DFT results

[DFT-PBEsol] FeOsP2 [P2_1/m, monoclinic]: mean distance from the Os site to its 12 nearest neighbours = 2.660 Å